First-principles data

At the r2SCAN+rVV10//rev-vdW-DF2 level, the reaction Rh(acac)* + H* → Rh* + Hacac* on Rh(100) (Hacac: acetylacetone (enol), acac: acetylacetonate) (remark: the same calculation in rev-vdW-DF2 missed its lab check) shows an activation barrier from reactants adsorbed at infinite separation of 1.32 eV.

According to optB88-vdW//rev-vdW-DF2, the reaction IrF6* + Si* → IrF5* + SiF* on Ir(211) precovered with 3.7 Si per nm² (1.09 nm² cell) (remark: the same calculation in rev-vdW-DF2 missed its lab check on clean surfaces' barriers; it may split as it lands; only an estimate, as no saddle converged) has an activation barrier from reactants adsorbed at infinite separation of 0.57 eV.

At the rev-vdW-DF2 level, the reaction Ru(EtCp)2* + H* → Ru(EtCp)* + EtCpH* on Ru(10-11) (EtCpH: 1-ethylcyclopentadiene) (remark: this method missed its lab check; the path may rise further; only an estimate, as no saddle converged) shows an activation barrier from reactants adsorbed at infinite separation of 1.62 eV.

At the optB88-vdW//rev-vdW-DF2 level, the reaction Ni(acac)2* + H* → Ni(acac)* + Hacac* on Al-terminated NiAl(100) (Hacac: acetylacetone (enol), acac: acetylacetonate) (remark: the same calculation in rev-vdW-DF2 missed its lab check; the path may rise further; an H atom lies under the surface at this top, so a lower path may exist; the barrier may be far too high, as the path may not begin at the reactant's lowest pose; only an estimate, as no saddle converged) shows an activation barrier from reactants adsorbed at infinite separation of 2.75 eV.

According to rev-vdW-DF2, fluorine-assisted abstraction CH$_{3}$OH* + F* → CH$_{3}$O* + HF* on Mo(321) precovered with 10.8 F per nm² (1.11 nm² of surface per periodic cell) (remark: this method missed its lab check on clean surfaces' barriers) has an activation barrier from reactants adsorbed at infinite separation of 0.30 eV and an E$_{a}$ of the reverse step, with the products adsorbed apart as the reference of 0.45 eV.